First-principles data

formula & space group & system & functional & remark & result \\
\hline
amorphous Si3N4 with 4.3 NH2 and 4.3 NH per nm² & - & reaction [C5H7O2]* + Mo(NMe2)4 → NMe2* + [C5H7O2]Mo(NMe2)3 (Mo(NMe2)4 = tetrakis(dimethylamido)molybdenum) at a full inhibitor layer of acetylacetone (enol) (bound by Hacac + NH2* → C5H7O2* + NH3; 3.4 per nm²), less one molecule per cell,, 1.16 nm² cell & HSE06-D3(BJ)//r2SCAN+rVV10 & not checked against measurements; from a constrained structure, not a true saddle; its edge-sharing tetrahedra may be unusually reactive; one patch of a glass that a learned potential made; the slab has a lower form & E_TS − E(separated reactants) 3.72 eV; reaction barrier from the adsorbed state 4.27 eV \\
Mo(NH)I2* dissociation to MoI2* + NH* on β-Mo2N(001) (Mo/N termination) & - & - & RPBE//rev-vdW-DF2 & the program warned about an electronic state & forward barrier E_a,fwd, referenced to the adsorbed reactant 0.87 eV \\
sphalerite (ZnS) & - & complex of O replacing S and the S vacancy (OS–VS), minimum-energy geometry along the jump path & GGA-PBEsol & not checked against measurements & lowest principal value of the elastic dipole tensor for q = +2, E_F = E_VBM (positive = expansive) 0.4 eV; middle principal elastic dipole moment at charge +2, Fermi level at VBM (sign convention: positive expands the crystal) 0.7 eV; highest principal component of the elastic dipole tensor, P_max (charge state +2, Fermi level at the valence band maximum, positive for expansion of the host) 3.5 eV \\
alpha-quartz SiO2 & P3_221, no. 154 & Cr replacing Si (CrSi), q = -1, S = 3/2, approximately C2 symmetry & PBEsol on HSE06 geometries & - & summed spin population Σρ(Cr) 2.67 electrons; summed spin population Σρ(O) 0.28 electrons; summed spin population Σρ(Si) 0.05 electrons \\
aqueous Ti–N bond cleavage by H2O2 (O–O bond intact) in the Ti(OH)3-NH2 cluster model of an oxidized titanium nitride surface & - & explicit solvation by 3 further H2O, 1 mol dm⁻³ etchant, mechanism in which the metal first coordinates the new ligand & r2SCAN-D4/SMD//B3LYP-D4 & this method missed its lab check; the change with temperature is unreliable; the metal has fewer neighbors than in many solids, so may react far more easily than its film; the metal may hold too few waters; ωB97M-V's barriers on metals are below measured ones & log₁₀(k_TST/s⁻¹) per bond (80 °C, [etchant] = 1 M) 5.5 \\
the reaction Ni(cyclo[CCHCHCHCH])(Cp)* → Ni(Cp)* + cyclo[CCHCHCHCH]* on Ni/Si-terminated NiSi(111) & - & - & harmonic transition-state theory on optB88-vdW//rev-vdW-DF2 & the same calculation in rev-vdW-DF2 missed its lab check on barriers; the saddle has no imaginary mode on a rigid slab & log10(k_1/s⁻¹), forward step, T = 200 °C 12.3; log10(k_1/s⁻¹), forward step, T = 300 °C 12.4; log10(k_1/s⁻¹), forward step, T = 400 °C 12.4; log10(k_rev/s⁻¹) at 300 °C, per site at unit coverages 8.8 \\
elementary step cyclo[CCCH2CH2CCCH2CH]* → cyclo[CCCH2CHCCCHCH2]* + H* on the Rh(211) surface & - & - & r2SCAN+rVV10//rev-vdW-DF2 & the same calculation in rev-vdW-DF2 missed its lab check; the slab's lower magnetic state isn't used & forward barrier E_a,fwd, referenced to the adsorbed reactant 0.69 eV \\
hydroxylated α-Al2O3(0001) termination with 15.3 μ-OH/nm² & - & surface O atom (bonded to 2 Al, and to Hf of the adsorbate; accepting an H bond from O; level with the adsorbate-free surface's top heavy atom) beside the adsorbed product of the step O-H* + Hf(NEt2)4 → O-Hf(NEt2)3* + HNEt2, areal coverage of 0.73 per square nanometer & HSE06 ΔSCF on r2SCAN+rVV10 geometries & its lab check passed, but had no case like this; the product may have lower forms & O 1s core ionization energy (relative to the vacuum level of the surface with no adsorbate, calibrated using one experimental peak) 533.43 eV; O 1s relative binding energy (substrate line set to zero) -0.72 eV \\
a-SiBCN containing 8 at.% H (Si28B24N54C8H10 cell) & - & reaction Si-C + H2 → Si-H + H-C of one molecule with one Si-C bond, transition state of attack on Si (linked to 2 N, 2 C) with C leaving (linked to 2 B, 2 Si, at 95°/115°/130° to the bond), for one representative linkage of 1.9 Å & r2SCAN+rVV10 & the glass is a bond-switching model; other bonds change too & attacked-Si Bader charge 2.94 e; Bader charge of the leaving carbon -2.41 e; AIM charge on the attacking hydrogen atom from the reactant molecule -0.44 e; q_Bader(transferred H) 0.10 e \\
interstitial Al in amorphous HfSiO4 & - & defect charge +1, E_F at mid-gap, mean over cells (lowest-energy site in each) & HSE06 on r2SCAN geometries & not checked against measurements; a learned potential made the glass & incorporation energy relative to an isolated Al atom -4.10 eV \\
monoclinic HfO2 & P2_1/c, no. 14 & complex of Ti replacing Hf and an interstitial N atom (Ti_Hf–N_i), charge -1, at a 3-fold site of O, C1 symmetry, local vibrational mode: the only one, mainly a stretch of O-N & HSE06 at r2SCAN's lattice & its lab check passed, but had no case like this; the structure may be metastable in r2SCAN & harmonic frequency 1007 1/cm \\
Hf0.5Zr0.5O2:Zn (Pca2₁, 3.12% cation-site substitution, 1.56% of O sites vacant for charge balance) & - & ε_biax = 0%, (001) film, one Zr16Hf15ZnO63 SQS, monodomain, axes: 1 long, 3 along P (P = 0 in fluorite) & DFT-LDA & not checked against measurements & piezoelectric coefficient e33 -1.51 C m⁻²; piezoelectric coefficient e31 -1.16 C m⁻²; piezoelectric coefficient e32 -1.57 C m⁻²; piezoelectric coefficient e15 -0.14 C m⁻²; piezoelectric coefficient e24 0.71 C m⁻² \\
gaseous MoF2(NH2) & - & name: amidodifluoromolybdenum & ωB97M-V//ωB97X-D3(BJ) & a ground state's spin is unsure & molybdenum 4d content of the orbital containing the added electron in the relaxed negative ion 54 %; molybdenum 5s content of the orbital containing the added electron in the relaxed negative ion 43 %; RMS radius of the excess-electron orbital in the relaxed anion 2.1 Å \\
Al0.67Sc0.33N (wurtzite), Ti content 6.25% of cation sites, compensating cation vacancies 2.08% of cation sites & - & fully relaxed, single Al28Sc16Ti3N48 SQS & HSE & this method missed its lab check & computed band gap E_g (counting any defect levels) 3.59 eV \\
reaction of [Sn(H2O)5]²⁺ with C5H7O2⁻ in water to give [Sn(C5H7O2)(H2O)2]⁺ and 3 H2O & - & ligand, in any protonation state: acetylacetonate & r2SCAN-D4/SMD//B3LYP-D4 with no outer waters & the same calculation in ωB97M-V/SMD missed its lab check; the method's mean absolute error on like measurements is 8.8 log units & log10 of the complex formation constant at 25 °C 20.2 \\
gas-phase dissociation ZnH(OiPr) → Zn(OiPr) + H & - & - & ωB97M-V//ωB97X-D3(BJ) & not checked against measurements & dissociation energy at 0 K 3.47 eV \\
Ni-doped Ru(0001) with 0.25 ML Ni substituted in the surface layer & - & - & GGA-PBEsol & the added element's arrangement is assumed & work function Φ 5.07 eV \\
gaseous COF2 & - & name: carbonyl fluoride & binary-encounter-Bethe (BEB) theory on Hartree-Fock orbitals with an ωB97M-V threshold & - & peak total electron-impact ionisation cross-section 4.45 Å² \\
diamond cubic Si & Fd-3m & interstitial Nb, charge +2, spin 3/2, about Td symmetry, nucleus: Si with 4 Si at 2.35 to 2.44 Å and 1 Nb at 2.79 Å, 2.79 Å from the atom with the most spin, mean of 6 alike & PBEsol on HSE06 geometries & sensitive to the k-mesh; the isotropic part lacks core polarization & ²⁹Si isotropic hyperfine coupling constant -1.42 MHz; ²⁹Si anisotropic HFCC A_aniso (A∥ = A_iso + 2A_aniso) -3.06 MHz \\
Ga in place of one Al atom 2.4 Å below the Al(111) surface & - & - & BEEF-vdW on rescaled rev-vdW-DF2 geometries & the same calculation in rev-vdW-DF2 missed its lab check on pure metals & formation energy of substitutional Ga at the Al site relative to GaH3(g) − 3/2 H2(g) and Al(s) -1.22 eV; segregation energy relative to the equivalent site 4.7 Å below the surface (negative if this site is favored) -0.03 eV \\
aqueous cleavage of the As-O bond of As(OH)2-OAs(OH)2 (a cluster model of the native oxide of a III-V compound of As) by HF with H3O⁺ & - & 1 M pre-complexed etchant, +3 explicit H2O, direct reaction, no adduct formed & r2SCAN-D4/SMD//B3LYP-D4 & this method missed its lab check; the change with temperature is unreliable & lg(k/s⁻¹) per bond from Eyring theory at 80 °C and c(preassociated etchant) = 1 mol/L 3.9 \\
aqueous protolytic equilibrium [Pd(NH2OH)(H2O)3]²⁺ ⇄ [Pd(NH2OH)(OH)(H2O)2]⁺ + H⁺ & - & ligand, in any protonation state: hydroxylamine & ωB97M-V/SMD//B3LYP-D4 with 12 explicit outer waters & this method missed its lab check; the method's mean absolute error on like measurements is 1.6 log units; a structure keeps a stray imaginary mode & −log K_a at 25 °C 2.8; standard reaction free energy ΔG° at 25 °C 15.8 kJ mol⁻¹ \\
surface reaction AlH(N(CH3)3)(ads) → AlH(ads) + N(CH3)3(ads) on Ni(111) & - & - & harmonic transition-state theory on RPBE//rev-vdW-DF2 & only an estimate, as no saddle converged; further bonds break past the saddle & log10(k_1/s⁻¹), forward step, T = 200 °C 0.0; log10(k_1/s⁻¹), forward step, T = 300 °C 2.5; log10(k_1/s⁻¹), forward step, T = 400 °C 4.2; log10(k_rev/s⁻¹) at 300 °C, per site at unit coverages 6.5 \\
Al(N(CH3)2)Cp* → Al(N(CH3)2)* + Cp* on Al/Ni-terminated NiAl(110) (* = adsorbed) & - & - & harmonic transition-state theory on rev-vdW-DF2 & this method missed its lab check on barriers; no saddle was found on the path & log10(k_1/s⁻¹), forward step, T = 200 °C 4.5; log10(k_1/s⁻¹), forward step, T = 300 °C 6.3; log10(k_1/s⁻¹), forward step, T = 400 °C 7.6; log10(k_rev/s⁻¹) at 300 °C, per site at unit coverages 10.4 \\